Calculated properties

Formula  Symmetry  Method  Electron DOS mass m_de [mₑ]  Effective density of states in the conduction band at 300 K [cm^-3]  Energy separation to the next conduction band [eV]  Hole effective mass [mₑ]  Effective hole mass for density of states calculations [mₑ]  Effective density of states in the valence band at 300 K [cm^-3]
Rb3PrAc2S6  C2/m, No. 12  r2SCAN+rVV10  1.1  3e+19  0.39  2.5  3.1  1.4e+20